First-principles data

* zinc-blende gallium arsenide, O-Ga pair (OAs–GaAs), charge +1, atom: As with 4 Ga at 2.48 to 2.58 Å, 3.6 Å from the defect: HSE06 ΔSCF on r2SCAN geometries (remark: such values missed their lab check; the ground state's spin is unsure; one k-point can split like atoms by about 0.3 eV) As 3d core-level shift (CLS) referenced to the ideal bulk crystal 0.35 eV